Simulation summary

We ran RPBE on the Σ83 (992)[1-10] symmetric tilt grain boundary in bcc Mo (remark: the same calculation in r2SCAN missed its lab check) and found that its grain boundary formation energy is 1.701 J/m2.
We ran r2SCAN on a Zn atom (bonded to 4 O; 3.87 Å from the defect) at an O vacancy holding one H (charge -1; as H on metal; the missing O was bonded to 2 In and 1 Ga; nearest metals In at 1.9 Å, Ga at 1.9 Å, In at 2.1 Å, Zn at 3.9 Å and Zn at 3.9 Å) in amorphous InGaZnO4 of low density (5.53 g/cm³) (remark: not checked against measurements; a learned potential made the glass; metals trap two of the electrons, and in HSE06 such forms are almost never as stable as charge +1; without the cell's charged background, about 0.2 eV higher per unit of positive charge; with the core hole its sign may differ) and found that its Zn 1s binding energy shift without final-state effects, relative to the Zn average in the defect-free film is -0.04 eV and its initial-state Zn 1s core-level shift (CLS) from the same atom's binding energy in the pristine structure is 0.02 eV.
We ran DD-r²SCAN on Li on In's site in bixbyite In2O3 (Ia-3) (in its lowest form at each charge) (remark: not checked against measurements) and found that its ε(0/-2) − Ev is 2.11 eV, its rate of change with pressure of ET − EV for the (0/-2) level is 11 meV/GPa and its pressure dependence of the (0/-2) level depth below EC, d(EC − ET)/dP is 25 meV/GPa.
When an In atom (bonded to 6 O; 2.87 Å from the defect) at interstitial H (charge -1; as a hydroxyl; nearest metals Zn at 2.6 Å, In at 2.8 Å, In at 2.9 Å, In at 3.1 Å and In at 3.1 Å) in amorphous In-Ga-Zn oxide (In:Ga:Zn = 5:1:3) is calculated with r2SCAN (remark: such values missed their lab check, which had only other elements; a learned potential made the glass; metals trap two of the electrons, and in HSE06 such forms are almost never as stable as charge +1; includes a lasting rearrangement of the glass), the ¹¹⁵In nuclear quadrupole coupling constant (C_Q) is -190 MHz and the quadrupolar asymmetry is 0.44.